DFT results

At the r2SCAN level, TiAc2N3H [Immm, orthorhombic] shows a field gradient Vzz (H) of 0.89 ×10²¹ V/m², a field gradient's asymmetry (H) of 0.06, a quadrupole coupling size (H) of 0.061 MHz and a highest NQR line (H) of 0.047 MHz. At the r2SCAN level, La3Rh2Zn4 intermetallic [C2/m, monoclinic] shows a field gradient Vzz (Rh) of -11.1 ×10²¹ V/m² and a field gradient's asymmetry (Rh) of 0.74. At the r2SCAN level, Mg2CoGa3 intermetallic [Cmcm, orthorhombic] shows a field gradient Vzz (Mg) of -0.29 ×10²¹ V/m², a field gradient's asymmetry (Mg) of 0.19, a quadrupole coupling size (Mg) of 1.40 MHz, a highest NQR line (Mg) of 0.415 MHz, a field gradient Vzz (Co) of 0.75 ×10²¹ V/m² and a field gradient's asymmetry (Co) of 0.64. According to r2SCAN, NiRhSe6 (nickel rhodium selenide) [P-1, triclinic] has a field gradient Vzz (Ni) of -12.1 ×10²¹ V/m², a field gradient's asymmetry (Ni) of 0.12, a quadrupole coupling size (Ni) of 47.5 MHz, a highest NQR line (Ni) of 23.8 MHz, a field gradient Vzz (Rh) of 2.78 ×10²¹ V/m² and a field gradient's asymmetry (Rh) of 0.84. At the r2SCAN level, BaCa4Si3 [P4/mmm] shows a field gradient Vzz (Ba) of 7.44 ×10²¹ V/m², a field gradient's asymmetry (Ba) of 0.00, a quadrupole coupling size (Ba) of 42.5 MHz, a highest NQR line (Ba) of 21.2 MHz, a field gradient Vzz (Ca) of -0.60 ×10²¹ V/m² and a field gradient's asymmetry (Ca) of 0.96. At the r2SCAN+rVV10 level, Ca2Sc2Bi2As (calcium scandium bismuth arsenide) [I4/mmm, tetragonal] shows a field gradient Vzz (Ca) of -3.81 ×10²¹ V/m², a field gradient's asymmetry (Ca) of 0.00, a quadrupole coupling size (Ca) of 3.76 MHz, a highest NQR line (Ca) of 0.805 MHz, a field gradient Vzz (Sc) of -8.87 ×10²¹ V/m² and a field gradient's asymmetry (Sc) of 0.29. At the r2SCAN level, La3Mg2Ga4 intermetallic [C2/m, monoclinic] shows a field gradient Vzz (Mg) of -1.00 ×10²¹ V/m², a field gradient's asymmetry (Mg) of 0.87, a quadrupole coupling size (Mg) of 4.80 MHz and a highest NQR line (Mg) of 1.30 MHz. According to r2SCAN, Tl2Pb2O3 (thallium lead oxide) [C2/c, monoclinic] has a field gradient Vzz (Tl) of 36.5 ×10²¹ V/m², a field gradient's asymmetry (Tl) of 0.83, a field gradient Vzz (Pb) of -38.9 ×10²¹ V/m² and a field gradient's asymmetry (Pb) of 0.72.